DFT results

Ga replacing As near the interface between a HfO2 overlayer and GaAs(110), 5.2 Å from interface 1 toward the GaAs bulk, top (110) GaAs/HfO2 boundary, bonds to 4 Ga; TASK (remark: one site in one model; the same calculation in HSE06 missed its lab check); 0/-1 CTL relative to the GaAs VBM: 0.37 eV; -1/-2 CTL relative to the GaAs VBM: 0.56 eV